First-principles data

Rb2PbBr3Cl in Immm was studied in r2SCAN+rVV10, where its electric field gradient (EFG) Vzz at chlorine nuclei equals 7.42 ×10²¹ V/m², its quadrupole asymmetry parameter for chlorine equals 0.33, its absolute value of the nuclear quadrupole coupling constant of chlorine equals 14.7 MHz and its highest-frequency Cl NQR line equals 7.46 MHz. Within r2SCAN+U+rVV10, Pd₂CuF₆ in C2/c is found to have an electric field gradient (EFG) Vzz at copper nuclei of -12.2 ×10²¹ V/m², a quadrupole asymmetry parameter for copper of 0.02, an absolute value of the nuclear quadrupole coupling constant of copper of 65.0 MHz and a highest-frequency Cu NQR line of 32.5 MHz. Within DFT-r2SCAN, AgRh₅Sc₆ in Immm is found to have an electric field gradient (EFG) Vzz at silver nuclei of -0.64 ×10²¹ V/m² and a quadrupole asymmetry parameter for silver of 0.32. Zn₁₅Pd₂Y₂ in R3̄m was studied in DFT-r2SCAN, where its electric field gradient (EFG) Vzz at yttrium nuclei equals -1.78 ×10²¹ V/m², its quadrupole asymmetry parameter for yttrium equals 0.00, its electric field gradient (EFG) Vzz at palladium nuclei equals 2.81 ×10²¹ V/m², its quadrupole asymmetry parameter for palladium equals 0.00, its absolute value of the nuclear quadrupole coupling constant of palladium equals 44.9 MHz and its highest-frequency Pd NQR line equals 13.5 MHz. Mg3CrN3 in P63/mmc was studied in DFT-r2SCAN, where its electric field gradient (EFG) Vzz at magnesium nuclei equals 2.49 ×10²¹ V/m², its quadrupole asymmetry parameter for magnesium equals 0.36, its absolute value of the nuclear quadrupole coupling constant of magnesium equals 12.0 MHz, its highest-frequency Mg NQR line equals 3.51 MHz, its electric field gradient (EFG) Vzz at chromium nuclei equals -7.23 ×10²¹ V/m² and its quadrupole asymmetry parameter for chromium equals 0.66. Pt₁₂Ni₆Mn in R3̄ was studied in DFT-r2SCAN, where its electric field gradient (EFG) Vzz at manganese nuclei equals -0.40 ×10²¹ V/m², its quadrupole asymmetry parameter for manganese equals 0.00, its absolute value of the nuclear quadrupole coupling constant of manganese equals 3.20 MHz, its highest-frequency Mn NQR line equals 0.959 MHz, its electric field gradient (EFG) Vzz at nickel nuclei equals 2.66 ×10²¹ V/m² and its quadrupole asymmetry parameter for nickel equals 0.49. Within r2SCAN+rVV10, C15H13IN2OS in P-1 is found to have an electric field gradient (EFG) Vzz at oxygen nuclei of -14.9 ×10²¹ V/m², a quadrupole asymmetry parameter for oxygen of 0.17, an absolute value of the nuclear quadrupole coupling constant of oxygen of 9.24 MHz, a highest-frequency O NQR line of 2.76 MHz, an electric field gradient (EFG) Vzz at sulfur nuclei of 20.1 ×10²¹ V/m² and a quadrupole asymmetry parameter for sulfur of 0.95. Within r2SCAN+U+rVV10, Ti₂CsBr₇ in P2₁/m is found to have an electric field gradient (EFG) Vzz at cesium nuclei of 1.12 ×10²¹ V/m², a quadrupole asymmetry parameter for cesium of 0.71, an absolute value of the nuclear quadrupole coupling constant of cesium of 0.093 MHz, a highest-frequency Cs NQR line of 0.019 MHz, an electric field gradient (EFG) Vzz at titanium nuclei of 6.31 ×10²¹ V/m² and a quadrupole asymmetry parameter for titanium of 0.02. Within r2SCAN+rVV10, Sn₂NpS₄ in Cmmm is found to have an electric field gradient (EFG) Vzz at tin nuclei of 1.03 ×10²¹ V/m² and a quadrupole asymmetry parameter for tin of 0.23. PtPd₅Sc₂ in Pbam was studied in DFT-r2SCAN, where its electric field gradient (EFG) Vzz at scandium nuclei equals 0.33 ×10²¹ V/m², its quadrupole asymmetry parameter for scandium equals 0.07, its absolute value of the nuclear quadrupole coupling constant of scandium equals 1.78 MHz and its highest-frequency Sc NQR line equals 0.380 MHz. Sn₃Co₂La₇ in Cmmm was studied in DFT-r2SCAN, where its electric field gradient (EFG) Vzz at cobalt nuclei equals -8.83 ×10²¹ V/m², its quadrupole asymmetry parameter for cobalt equals 0.47, its absolute value of the nuclear quadrupole coupling constant of cobalt equals 89.7 MHz and its highest-frequency Co NQR line equals 18.8 MHz. Within DFT-r2SCAN, Nb4GeC2N in P-6m2 is found to have an electric field gradient (EFG) Vzz at germanium nuclei of -16.7 ×10²¹ V/m², a quadrupole asymmetry parameter for germanium of 0.00, an absolute value of the nuclear quadrupole coupling constant of germanium of 78.9 MHz, a highest-frequency Ge NQR line of 13.2 MHz, an electric field gradient (EFG) Vzz at carbon nuclei of 0.33 ×10²¹ V/m² and a quadrupole asymmetry parameter for carbon of 0.00.